Calculated properties

r2SCAN+U predicts that Ba2NbWO6 (Fm-3m) has a nearest-neighbour Nb–O distance of 2.00 Å, a nearest-neighbour W–O distance of 2.11 Å and a nearest-neighbour Ba–O distance of 2.91 Å. r2SCAN+rVV10 gives Ca2Co (Pnma) a nearest-neighbour spacing d(Co–Co) of 2.24 Å and a nearest-neighbour Ca–Co distance of 2.89 Å. r2SCAN gives La2MgPd3P4 (P-4m2) a nearest-neighbour Pd–P distance of 2.42 Å, a nearest-neighbour Mg–P distance of 2.59 Å and a nearest-neighbour La–P distance of 3.17 Å. r2SCAN predicts that Sr2HgOsO6 (R3) has a nearest-neighbour Os–O distance of 1.85 Å, a nearest-neighbour Hg–O distance of 2.20 Å and a nearest-neighbour Sr–O distance of 2.44 Å. r2SCAN+U predicts that PbAc2CoO6 (P21/c) has a nearest-neighbour Co–O distance of 2.11 Å, a nearest-neighbour Pb–O distance of 2.18 Å and a nearest-neighbour Ac–O distance of 2.50 Å. r2SCAN+U predicts that Y2MgNiO6 (R-3) has a nearest-neighbour Ni–O distance of 1.86 Å, a nearest-neighbour Mg–O distance of 2.01 Å and a nearest-neighbour Y–O distance of 2.24 Å. r2SCAN+rVV10 gives CuIn2Se4 (C2/m) a nearest-neighbour Cu–Se distance of 2.50 Å and a nearest-neighbour In–Se distance of 2.58 Å. r2SCAN predicts that TaNbIn (I4mm) has a nearest-neighbour Ta–Nb distance of 2.80 Å and a nearest-neighbour Nb–In distance of 3.00 Å. r2SCAN+U predicts that RbCaUBr6 (P-31c) has a nearest-neighbour Ca–Br distance of 2.90 Å, a nearest-neighbour U–Br distance of 2.93 Å and a nearest-neighbour Rb–Br distance of 3.46 Å. r2SCAN gives half-Heusler ScPtBi a nearest-neighbour Pt–Bi distance of 2.81 Å and a nearest-neighbour Sc–Pt distance of 2.81 Å. r2SCAN predicts that Ba4MgAu3 (Pmm2) has a nearest-neighbour Mg–Au distance of 2.82 Å, a nearest-neighbour spacing d(Au–Au) of 3.11 Å and a nearest-neighbour Ba–Au distance of 3.43 Å. r2SCAN predicts that GdNiSi2 (Cmcm) has a nearest-neighbour Ni–Si distance of 2.26 Å and a nearest-neighbour Gd–Si distance of 3.03 Å. r2SCAN gives Ag3ReCl2F6 (C2/m) a nearest-neighbour Re–F distance of 1.90 Å and a nearest-neighbour Ag–Cl distance of 2.48 Å. r2SCAN predicts that La9Co2Sn3 (P-3m1) has a nearest-neighbour La–Co distance of 2.59 Å and a nearest-neighbour La–Sn distance of 3.67 Å. r2SCAN+rVV10 gives Ag2Br3Cl (Pm) a nearest-neighbour Ag–Cl distance of 2.49 Å and a nearest-neighbour Ag–Br distance of 2.59 Å. r2SCAN+rVV10 gives CsPbAsBr6 (P312) a nearest-neighbour As–Br distance of 2.66 Å, a nearest-neighbour Pb–Br distance of 3.02 Å and a nearest-neighbour Cs–Br distance of 3.55 Å. r2SCAN predicts that Ba6Sr2Pd (Fm-3m) has a nearest-neighbour Ba–Pd distance of 3.15 Å and a nearest-neighbour Ba–Sr distance of 4.54 Å. r2SCAN+rVV10 predicts that C5H9NO6P2S (P-1) has a nearest-neighbour H–O distance of 1.00 Å, a nearest-neighbour H–N distance of 1.05 Å, a nearest-neighbour C–H distance of 1.08 Å, a nearest-neighbour C–N distance of 1.33 Å, a nearest-neighbour P–O distance of 1.49 Å and a nearest-neighbour C–S distance of 1.70 Å. r2SCAN+rVV10 gives La7Co2Bi3 (Cmmm) a nearest-neighbour La–Co distance of 2.49 Å and a nearest-neighbour La–Bi distance of 3.49 Å. r2SCAN gives Sr(N3)Br (P21/m) a nearest-neighbour spacing d(N–N) of 1.16 Å, a nearest-neighbour Sr–N distance of 2.80 Å and a nearest-neighbour Sr–Br distance of 3.11 Å. r2SCAN+rVV10 predicts that Sc2CBr2 (R-3m) has a nearest-neighbour Sc–C distance of 2.36 Å and a nearest-neighbour Sc–Br distance of 2.72 Å. r2SCAN gives CeZn3 (Cmcm) a nearest-neighbour spacing d(Zn–Zn) of 2.49 Å and a nearest-neighbour Ce–Zn distance of 3.06 Å. r2SCAN gives NbPd5Pt6 (Immm) a nearest-neighbour Pd–Pt distance of 2.74 Å, a nearest-neighbour Nb–Pt distance of 2.75 Å, a nearest-neighbour spacing d(Pd–Pd) of 2.75 Å and a nearest-neighbour spacing d(Pt–Pt) of 2.76 Å. r2SCAN gives LaIr2PdAl4 (R-3m) a nearest-neighbour Pd–Al distance of 2.51 Å, a nearest-neighbour Ir–Al distance of 2.56 Å and a nearest-neighbour La–Al distance of 3.18 Å. r2SCAN gives Mo2Ru6B (Fm-3m) a nearest-neighbour Ru–B distance of 2.03 Å and a nearest-neighbour Mo–Ru distance of 2.77 Å. r2SCAN+U+rVV10 gives TlYFeCl6 (C2) a nearest-neighbour Fe–Cl distance of 2.49 Å, a nearest-neighbour Y–Cl distance of 2.63 Å and a nearest-neighbour Tl–Cl distance of 3.14 Å. r2SCAN+rVV10 predicts that Y8Au3Te4Se (R-3m) has a nearest-neighbour Y–Au distance of 2.91 Å, a nearest-neighbour Y–Se distance of 2.94 Å and a nearest-neighbour Y–Te distance of 3.09 Å. r2SCAN+rVV10 predicts that Li3Sm3ZrSe8 (R-3m) has a nearest-neighbour Zr–Se distance of 2.72 Å, a nearest-neighbour Li–Se distance of 2.80 Å and a nearest-neighbour Sm–Se distance of 2.88 Å. r2SCAN gives Ti3Mn2Fe (P4/mmm) a nearest-neighbour Ti–Fe distance of 2.58 Å and a nearest-neighbour Ti–Mn distance of 2.60 Å. r2SCAN gives Hf2ZrTi3N6 (C2/m) a nearest-neighbour Ti–N distance of 2.15 Å, a nearest-neighbour Hf–N distance of 2.22 Å and a nearest-neighbour Zr–N distance of 2.25 Å. r2SCAN gives Zr2Rh4Pd2B (I4/mmm) a nearest-neighbour Rh–B distance of 2.06 Å, a nearest-neighbour Pd–B distance of 2.08 Å and a nearest-neighbour Zr–Rh distance of 2.84 Å. r2SCAN predicts that CrMnAl (I4mm) has a nearest-neighbour Cr–Mn distance of 2.58 Å and a nearest-neighbour Mn–Al distance of 2.65 Å.